First-principles data

DFT-r2SCAN run on MgNiSb2 [P-3m1], (10-10) surface, no spin finished: γ_surf = 0.53 J m-2
G0W0 with spin-orbit coupling run on Zn5SeS4 [I-4m2] finished: theoretical band gap = 3.30 eV
DFT-PBEsol run on Sr2Cd6Sn3 [P-62m] finished: bulk modulus = 46 GPa
DFT-r2SCAN run on Gd2OsAg [Fm-3m] finished: cell volume per atom = 21.8 Å3/atom
HSE06 with independent particles, at 589 nm run on olivine-type Mg2GeS4, wavelength: 589 finished: n at 589 nm (HSE06, for ħω < direct E_g) = 2.30, refractive-index anisotropy Δn at 589 nm from the HSE06 electronic structure (when below the direct energy gap) = 0.115
DFT-r2SCAN run on MnFe3Si8 [P4/mmm] finished: bulk modulus = 191 GPa
DFT-r2SCAN run on HoNi5Zn7 [Imm2] finished: crystal density = 8.76 g cm⁻³, energy above the convex hull of competing phases = 16 meV atom⁻¹, electronic DOS g(E_F) = 0.44 per eV per atom
DFT-r2SCAN run on PrFe2GeC [Cmcm] finished: enthalpy of formation = -0.28 eV per atom
DFT-r2SCAN run on Li3LuBr6 [C2] finished: rigidity modulus = 11 GPa, elastic modulus = 26 GPa
DFT-r2SCAN run on TaPd5(001) surface [C2/m] finished: electron work function = 4.52 eV
DFT-r2SCAN run on YZr2Sn [P4/mmm] finished: enthalpy of formation = -0.33 eV per atom
DFT-HSE06 run on TbMoB4 [Pbam] (remark: 4f levels left out) finished: theoretical band gap = 0.46 eV
HSE06+D3 run on Cd5OS4 [I-4m2] finished: theoretical band gap = 1.82 eV
DFT-r2SCAN run on hexagonal epsilon-niobium nitride(10-10) surface finished: electron work function = 3.42 eV [experimental value: NbN (phase not stated): work function 3.92 eV]
DFT-r2SCAN run on KLa2NbO6 [C2/m] finished: crystal density = 5.32 g cm⁻³, energy above the convex hull of competing phases = -32 meV atom⁻¹, cohesion energy = 6.51 eV per atom
DFT-r2SCAN run on ordered W0.5Mo0.5C [Pmm2] finished: enthalpy of formation = -0.17 eV per atom